Simulation summary

ZnWO4 in P2/c
functional: r2SCAN meta-GGA
E_coh: 5.59 eV per atom

cubic ScF3
functional: r2SCAN meta-GGA
E_coh: 5.92 eV per atom
lab value: cohesive energy = 5.86 eV per atom (heats of formation)

CdI2-type MnI2
functional: r2SCAN+rVV10
E_coh: 2.94 eV per atom
lab value: cohesive energy = 2.64 eV per atom (heats of formation)

cementite (Fe3C), using the r²SCAN-relaxed structure
functional: RPA
E_coh: 4.89 eV per atom

Cs2MgSn3Se8 in P212121
functional: r2SCAN+rVV10
E_coh: 3.42 eV per atom

La2O2(SO4) in C2/c
functional: r2SCAN+rVV10
E_coh: 6.20 eV per atom

α-MnS in Fm-3m
functional: r2SCAN meta-GGA
E_coh: 4.17 eV per atom
lab value: cohesive energy = 773.7 kJ/mol (298.15 K, atomisation enthalpy at 298 K)

enargite-type Cu3PS4
functional: r2SCAN meta-GGA
E_coh: 3.73 eV per atom